Q: What does PET-OMat-S (machine-learned potential) give for Li₃Co₂NiO₆ (C2/m) ((001)-plane biaxial strain: +0.8%)?
A: The ΔE vs. the undeformed cell is 0.744 meV per atom and the ⟨σ∥⟩ (tension positive) is 1.794 GPa.

Q: What does SevenNet-l3i5 (machine-learned potential) give for InAl3As4 (R3m) (+1.6% biaxial strain in the (0001) plane)?
A: The ΔE vs. the undeformed cell is 4.699 meV per atom and the ⟨σ∥⟩ (tension positive) is 1.843 GPa.

Task: estimate the rigid-ion Morse (force field) result for SrAl₂ZrO₆ (Imm2) ((001) in-plane biaxial strain of +1.6%, no out-of-plane cell relaxation).
Answer: ΔE vs. the undeformed cell 6.305 meV per atom and ⟨σ∥⟩ (tension positive) 5.771 GPa

Q: What does PET-OMAD-S (machine-learned potential) give for Ge11Si (Cm) (+1% biaxial strain in the (010) plane)?
A: The ΔE vs. the undeformed cell is 1.975 meV per atom and the ⟨σ∥⟩ (tension positive) is 1.388 GPa.

Q: What does PET-OMat-S+D3(BJ) (machine-learned potential) give for vacancy-ordered double perovskite Rb2SnBr6 (Fm-3m) (+3% biaxial strain in the (110) plane, other dimensions held)?
A: The ΔE vs. the undeformed cell is 5.528 meV per atom and the ⟨σ∥⟩ (tension positive) is 0.781 GPa.

Q: What does SevenNet-0 (machine-learned potential) give for NbMoCo₄ (F4̄3m) ((001)-plane biaxial strain: -3.6%)?
A: The ΔE vs. the undeformed cell is 24.57 meV per atom and the ⟨σ∥⟩ (tension positive) is -8.998 GPa.

Q: What does MACE-MPA-0 (machine-learned potential) give for MgZnO₂ (I4̄2d) ((100)-plane biaxial strain: +0.5%)?
A: The ΔE vs. the undeformed cell is 0.201 meV per atom and the ⟨σ∥⟩ (tension positive) is 0.519 GPa.

Q: What does PET-MAD-S 1.6 (machine-learned potential) give for Sn4Se5S3 (Cm) (+2% biaxial strain in the (010) plane)?
A: The ΔE vs. the undeformed cell is 5.121 meV per atom and the ⟨σ∥⟩ (tension positive) is 1.578 GPa.

Q: What does PBE+D3(BJ) give for In₉Al₂GaTe₃Se₉ (P31m) ((0001)-plane biaxial strain: +2%)?
A: The ΔE vs. the undeformed cell is 5.560 meV per atom and the ⟨σ∥⟩ (tension positive) is 1.438 GPa.

Q: What does rigid-ion Morse (force field) give for ZnSiO3 (Imm2) (-1% uniaxial strain along [010])?
A: The ΔE vs. the undeformed cell is 0.685 meV per atom and the uniaxial stress (+ tensile, − compressive) is -2.412 GPa.

Task: estimate the PET-OMat-S (machine-learned potential) result for Pb₂HfTiO₆ (P4mm) ((001) in-plane biaxial strain of +2%, no out-of-plane cell relaxation).
Answer: ΔE vs. the undeformed cell 10.30 meV per atom and ⟨σ∥⟩ (tension positive) 5.632 GPa

Task: estimate the SevenNet-0 (machine-learned potential) result for Ge₂STe (Cm) ((001)-plane biaxial strain: +1%).
Answer: ΔE vs. the undeformed cell 0.792 meV per atom and ⟨σ∥⟩ (tension positive) 0.464 GPa

Q: What does PET-OMAD-S (machine-learned potential) give for TiNbAlC (P3̄m1) (+2.4% [0001] uniaxial strain)?
A: The ΔE vs. the undeformed cell is 5.596 meV per atom and the uniaxial stress (+ tensile, − compressive) is 5.513 GPa.

Q: What does PET-OMAD-S (machine-learned potential) give for HfNi2Si2 (I4/mmm) (+1% biaxial strain in the (001) plane)?
A: The ΔE vs. the undeformed cell is 1.197 meV per atom and the ⟨σ∥⟩ (tension positive) is 1.483 GPa.

Q: What does PET-OMat-S (machine-learned potential) give for MnFeGaAs (P2₁) ((010)-plane biaxial strain: +1.5%)?
A: The ΔE vs. the undeformed cell is 3.773 meV per atom and the ⟨σ∥⟩ (tension positive) is 2.976 GPa.

Q: What does GFN1-xTB (tight binding) give for AlGa3O6 (R3) (+1.6% biaxial strain in the (10-10) plane, other dimensions held)?
A: The ΔE vs. the undeformed cell is 4.631 meV per atom and the ⟨σ∥⟩ (tension positive) is 4.266 GPa.